Computed values

| formula | space group | method | spin Hall conductivity in HSE06 [ħ/e S/cm] | spin Hall conductivity in HSE06 with the spin along its own flow [ħ/e S/cm] |
|---|---|---|---|---|
| tetragonal N4 Pa2 Sn1 Te1 Th2 | P4/mmm | HSE06, intrinsic part, bands filled at 300 K | -64 | 102 |
| Ba3ThTl2Pb6 | P-3m1 | HSE06, intrinsic part, bands filled at 300 K | 412 | 262 |
| trigonal Bi4 Te1 | P3m1 | HSE06, intrinsic part, bands filled at 300 K | 813 | 193 |
| monoclinic Bi2 Mo3 Te3 | P2₁/m | HSE06, intrinsic part, bands filled at 300 K | 145 | 135 |
| hexagonal C1 Cd1 Ta2 | P6₃/mmc | HSE06, intrinsic part, bands filled at 300 K | -1057 | 47 |
| BiSb3 | P21/m | HSE06, intrinsic part, bands filled at 300 K | 553 | 283 |
| Ta12C7N | P1 | HSE06, intrinsic part, bands filled at 300 K | -871 | 468 |
| rhombohedral C1 Hf1 P1 Ta1 | R3m | HSE06, intrinsic part, bands filled at 300 K | -131 | 129 |
| LiCu2Bi8Sb | P3m1 | HSE06, intrinsic part, bands filled at 300 K | 739 | 113 |
| orthorhombic As2 Bi3 Sb1 | Cmc2₁ | HSE06, intrinsic part, bands filled at 300 K | 22 | 29 |
| rhombohedral Bi2 Sn2 Sr1 | R-3m | HSE06, intrinsic part, bands filled at 300 K | 128 | 76 |
| cubic Ge1 Mg1 Pt1 | F-43m | HSE06, intrinsic part, bands filled at 300 K | 345 | 0 |